Q: What does GGA-PBEsol give for YSc₃In₂N₆ (Amm2) (-3.6% biaxial (001) strain at constant perpendicular cell length) (remark: doubtful)?
A: The me* is 0.33 m_0.

Q: What does GGA-PBEsol give for FeCo₄Ga₅ (P4/mmm)?
A: The DOS near EF (about ±0.2 eV) is 0.591 states/eV per atom, the highest spin moment of any atom is 0.005 Bohr magnetons and the spin polarization ratio near the Fermi energy is -19.03 %.

Task: estimate the r²SCAN+rVV10 result for MoPt₂Se₅Te (P3m1).
Answer: bulk modulus B 41 GPa

Task: estimate the PET-MAD-S 1.6 (machine-learned potential) result for ScTi2In3 (Cmmm).
Answer: lowest optical phonon frequency at Γ (imaginary shown as negative) 110.9 cm⁻¹

Task: estimate the HSE result for NaAu₃ZrTe₄ (Ima2).
Answer: theoretical bandgap 0.58 eV

Task: estimate the SevenNet-0 (machine-learned potential) result for Cu₂NiMoO₆ (R3).
Answer: G_VRH 28.79 GPa, Young's modulus E in the Hill approximation 79.57 GPa, elastic tensor component C11 181.7 GPa, elastic tensor component C12 116.6 GPa, elastic tensor component C13 74.19 GPa and elastic tensor component C33 141.0 GPa

Task: estimate the HSE result for Ag4In2SnSb (Pm).
Answer: V/N 22.2 Å³ per atom

Task: estimate the GGA-PBEsol result for Co₃Pd₅ (P4/mmm) (biaxially strained by +3% in the (001) plane).
Answer: DOS near EF (about ±0.2 eV) 1.184 states/eV per atom, spin polarization ratio near the Fermi energy -76.44 %, highest spin moment of any atom 2.005 Bohr magnetons, MAE (positive for easy axis) -0.089 meV/atom, Ku -1.067 MJ/m³ and atomic orbital magnetic moment (most magnetic element) 0.105 Bohr magnetons

Q: What does r²SCAN give for ordered MgPbSb₀.₅P₀.₅As (P1)?
A: The V/N is 30.0 Å³ per atom.

Task: estimate the r²SCAN+rVV10 result for MgSn₂I₆ (C2/m).
Answer: unit cell dimension a 18.80 angstrom, cell parameter along the b axis 4.348 angstrom, c lattice constant 8.784 angstrom, mass density 4.828 g/cc, mean distance to the closest neighbouring atom 3.030 angstrom and lattice angle β of the conventional cell 101.5 °

Q: What does r²SCAN give for RbAuS₂ (Cmcm)?
A: The V/N is 34.6 Å³ per atom.

Task: estimate the PET-OMAD-S (machine-learned potential) result for ordered In₀.₅Al₀.₅Te (Cm) (remark: doubtful: the cell is unstable against strain in DFT).
Answer: bulk modulus B 22 GPa

Q: What does GGA-PBEsol give for monoclinic zirconium dioxide (+1.5% shear deformation between [010] and [100]) (remark: doubtful)?
A: The harmonic mean of the directional hole effective masses is 2.747 m_0.

Task: estimate the GGA-PBEsol result for Sc₃CoGa₃Ge₂ (P6̄2m) (under uniaxial strain of +1.5% in the [11̄00] direction).
Answer: DOS near EF (about ±0.2 eV) 0.314 states/eV per atom, energy relative to the unstrained structure 1.833 meV/atom and longitudinal stress in uniaxial tension (+) or compression (−) 2.330 GPa

Q: What does DFT-LDA give for TaMnCoRh (I4̄m2)?
A: The magnetic moment is 0.00 μB per atom.

Task: estimate the r²SCAN result for Cr₂Ir₃Pt₃ (Fmmm).
Answer: DOS near EF (about ±0.2 eV) 0.911 states/eV per atom, spin polarization ratio near the Fermi energy 53.18 % and highest spin moment of any atom 2.819 Bohr magnetons

Task: estimate the v2-sregTM result for W3Si4C7 (R3m) (at 7.5 GPa).
Answer: DOS near EF (about ±0.4 eV) 0.322 states/eV per atom

Q: What does PET-OMat-S (machine-learned potential) give for MnFe₅Pd₂ (I4/mmm)?
A: The E_form is 0.09 eV/atom.

Task: estimate the r²SCAN+D3(BJ) result for NbW₃S₅Te₃ (P3m1) (biaxially strained by -1.5% in the (0001) plane).
Answer: out-of-plane strain ε⊥ for the (0001) orientation 0.610 %

Task: estimate the optB88-vdW result for C14H12F4I2N2 (P21/c).
Answer: harmonic mean of the directional hole effective masses 3.893 m_0

Q: What does GGA-PBEsol give for MgLu₂B₆ (P6₃/mmc)?
A: The longitudinal wave speed cL in a polycrystal is 7.036 km s⁻¹, the transverse acoustic velocity vT in polycrystalline form is 4.500 km s⁻¹ and the θD from elastic constants is 672.6 K.

Task: estimate the MACE-MPA-0 (machine-learned potential) result for Zr2BiSb3 (Fmm2).
Answer: bulk modulus B 82 GPa

Task: estimate the HSE result for W₄PdGaS₈ (F4̄3m) (remark: doubtful: the average over energy may be far from the value at the Fermi level itself, and can even change the other way).
Answer: DOS near EF (about ±0.4 eV) 0.400 states/eV per atom

Q: What does rVV10 give for C₃F₆ (P1̄) (at 1 GPa) (remark: without LO-TO splitting)?
A: The highest optical phonon frequency at Γ is 1747 cm⁻¹.